[r²SCAN+D3(BJ)] Cs2CaClI3 [Immm, no. 71], (010) slab, 12.1 Å film: VBM depth below vacuum = 5.84 eV
[DFT (PBEsol)] Mg3BePo4 [P-43m, no. 215]: refractive index difference n_e − n_o = 0.000
[hybrid DFT (HSE06)] MgCu5O8 [I-4m2, no. 119] (remark: not the ground state; doubtful): largest on-site spin moment = 1.001 μ_B
[MS2] Rb2NaRhCl6 [P-3m1, no. 164], (10-10) slab, 12.0 Å film: conduction band minimum below the vacuum level = 2.97 eV
[DFT (PBEsol)] NbRuRhAl [P4mm, no. 99]: bulk modulus K = 228 GPa
[HSE12s] BiSb2GaTe6 [P1, no. 1], sheet, 2 layers (remark: doubtful: this k-mesh is coarse for a metal): VBM depth below vacuum = 5.40 eV
[hybrid DFT (HSE06)] Zn2Sn2PBiSb2 [C2, no. 5] (remark: doubtful: it includes the strain energy of another functional's geometry): enthalpy of formation = -0.09 eV atom⁻¹
[PBEsol+DMFT] BaSr2Fe2O6 [I4/mmm, no. 139], (101) slab, 3.8 Å film (remark: not the ground state): highest long-lived on-site d-electron moment in the paramagnetic (PM) phase = 4.691 μ_B, maximum instantaneous local moment of a d shell = 4.720 μ_B
[DFT (PBEsol)] Sr5Nb3VO15 [P3m1, no. 156]: volume per atom = 12.8 A^3/atom
[r²SCAN+SOC] Ta4W3 [R-3m, no. 166], hafnium-on-tantalum substitution (next to 4 Ta and 4 W), 1 in 16: substitution energy = 0.64 eV
[HSE03] Gd2Au2Sn [P4/mbm, no. 127], (100) slab, 3.9 Å film: net magnetization = 3.00 μB/atom
[DFT (r2SCAN)] Ca2Ru2O7 [Fd-3m], Os substituting for Ru, 1 in 8 (remark: doubtful: the cells may be in different spin or electronic states, so their differences needn't come from the stated change): DOS within ~0.4 eV of E_F = 0.348 states/eV per atom
[MS-B86bl] Ga3SiCPN2 [Pm, no. 6]: hole effective mass m_h* harmonically averaged over directions = 0.396 m0, ΔH_mix relative to Ga3SiCN3 (Pm) and Ga3SiCP3 (Pm) = 144.4 meV per atom
[DFT (PBEsol)] Au8Ge [I4/mmm, no. 139] (remark: without LO-TO splitting): top zone-centre optical mode = 128 1/cm
[rVV10] 2H-MoS2 [P63/mmc], Zn substituting for Mo, 1 in 18 (remark: doubtful: the moment doesn't fit the electron count, so bands are partly filled on this k-mesh): net spin magnetic moment per cell = 1.655 μ_B, largest on-site spin moment = 0.171 μ_B
[DFT (PBEsol)] BiGaO3 [Pmc2_1, no. 26]: hole effective mass m_h* harmonically averaged over directions = 1.094 m0, isotropic shear modulus μ (Hill approximation) = 52.52 GPa, Hill-averaged Young's modulus = 134.3 GPa, Poisson's ratio ν_H in the Hill approximation = 0.278, longitudinal sound speed in the polycrystalline material = 4.490 km/s
[revTPSS] W2Si [I4/mcm, no. 140], neutral vacancy on the silicon sublattice, 24-atom cell, Si-rich (remark: doubtful: it includes the strain energy of another functional's geometry): E_f = 2.81 eV
[MACE-MPA-0 (machine-learned potential)] YRuGa5 [P4/mmm], Co substituting for Ru, 1 in 4: substitution energy = 0.28 eV
[DFT (r2SCAN)] TiCoPdGa [I-4m2]: a-axis lattice constant = 3.892 angstrom, c-axis length = 7.089 angstrom
[DFT (r2SCAN)] Nb3B4 [Immm, no. 71], (010) slab, 8.2 Å film: average nearest-neighbour interatomic distance = 2.040 angstrom, vertical distance between the film's topmost and bottommost nuclei = 6.605 angstrom, minimum nearest-neighbour distance = 1.763 angstrom
[DFT (PBEsol)] SrLi2AlSe4 [I222, no. 23]: volume per atom = 23.1 A^3/atom
[DFT (PBEsol)] Zr3FeSi3 [C2/m, no. 12]: DOS within ~0.4 eV of E_F = 0.541 states/eV per atom
[DFT (r2SCAN)] Sr3RhN3 [P63/m], (0001) surface, 7.9 Å film: surface energy σ = 0.76 J m-2
[rev-vdW-DF2] La8Ge5Bi [I-4, no. 82], neutral vacancy on the germanium sublattice (site 1 of 2), 28-atom cell: DOS within ~0.4 eV of E_F = 0.869 states/eV per atom
[DFT (r2SCAN)] ZrRh [Cmcm]: a-axis lattice constant = 3.371 angstrom, cell parameter along the b axis = 19.72 angstrom, c-axis length = 4.349 angstrom, D_calc = 8.922 g/cm³, average nearest-neighbour interatomic distance = 2.707 angstrom, average distance between Rh and its 11 nearest neighbours = 2.937 angstrom
[DFT (LDA)] Al2SSe2 [I4_1md, no. 109], chlorine-on-sulfur substitution, 1 in 6 (remark: doubtful: it includes the strain energy of another functional's geometry): substitution energy = 1.07 eV
[r²SCAN+rVV10] MgFeBi2O6 [R3, no. 146], lithium-on-magnesium substitution, 1 in 4: DOS within ~0.4 eV of E_F = 0.209 states/eV per atom, spin polarization around the Fermi energy = 14.93 %, net spin magnetic moment per cell = 13.59 μ_B, largest on-site spin moment = 3.022 μ_B
[DFT (r2SCAN)] TiClI2 [Ama2, no. 40]: DOS within ~0.4 eV of E_F = 0.464 states/eV per atom, spin polarization around the Fermi energy = 93.59 %, largest on-site spin moment = 0.884 μ_B
[DFT (r2SCAN)] TiV [P4/nmm, no. 129], (001) slab, 19.3 Å film: DOS within ~0.2 eV of E_F = 1.536 states/eV per atom
[DFT (r2SCAN)] ReGa3 [P4_2/mnm, no. 136], (100) slab, 6.5 Å film (remark: doubtful: it includes the strain energy of another functional's geometry): surface energy σ = 1.78 J m-2
[hybrid DFT (HSE06)] NaAlP2Se6, sheet: calculated max. energy gap near E_F = 3.148 eV, calculated occupied-unoccupied gap = 3.148 eV
[MACE-MPA-0 (machine-learned potential)] Y4SiAs2Se [I-4m2], (100) surface, 11.5 Å film: surface energy σ = 0.73 J m-2